First-principles data

At the LDA level, a neutral Zn vacancy in ScZnRhO4 (Imma) (28-atom cell) (remark: doubtful: the moment doesn't fit the electron count, so bands are partly filled on this k-mesh) shows a total magnetization of the cell of 0.904 μB and a maximum atom-resolved spin moment of 0.198 μB.